{"formula": "L21 AlHfNi2 (1 1 0) surface", "case": "6.4 Å thick", "xc": "GGA-PBEsol", "electron work function [eV]": 4.03}
{"formula": "tetragonal Pt-Ga compound Pt3Ga (1 0 1) surface", "sg": "No. 140", "case": "4.5 Å thick", "xc": "HSE06 hybrid DFT", "remark": "doubtful: the cells may differ in a second way, such as a distortion that only some of them made, so their differences needn't come from the stated change", "electron work function [eV]": 5.41}